Computed values

* InCa₄TlLi₂O₈ (P4mm): r2SCAN+rVV10 magnetic moment per atom 0.00 μB per atom
* TlIn₂Ga₂O₁₀As (R-3): r2SCAN rigidity modulus 59 GPa, Young's modulus (Y) 156 GPa
* Ti2CN (P63/mmc): r2SCAN compression modulus 273 GPa
* CuLa₂CsTeSe₃ (Cmcm): HSE06 calculated energy gap 1.93 eV
* titanyl sulfate (TiO(SO₄)) (Pnma): HSE06 heat of formation -2.15 eV atom⁻¹ [experiment: TiO(SO4) (phase not stated): formation enthalpy = -1637 kJ/mol (298 K)]
* Zr3Mo2Ga3B (P63/mcm): PBEsol rigidity modulus 102 GPa, Young's modulus (Y) 254 GPa
* BiAl₂Sb (I-42d): r2SCAN rigidity modulus 29 GPa, Young's modulus (Y) 74 GPa
* Ba2V2Te2O11 (P21/m): HSE06 calculated smallest direct band-gap energy E_g,dir 4.61 eV, calculated E_g^SOC 4.57 eV